{"formula": "cyclo-C(CH3)N(CH3)SiHN(CH3)_ads at the Ni(111) surface", "xc": "rev-vdW-DF2", "remark": "some starts fell apart, so it may be short-lived", "shortest C-Ni distance (adsorbate C, surface Ni) [angstrom]": 2.10, "shortest N-Ni distance (adsorbate N, surface Ni) [angstrom]": 2.00, "shortest Si-Ni distance (adsorbate Si, surface Ni) [angstrom]": 2.18, "d(C–C) in the adsorbate [angstrom]": 1.50, "longest C–N bond in the adsorbed species [angstrom]": 1.46, "longest N–Si bond in the adsorbed species [angstrom]": 1.98}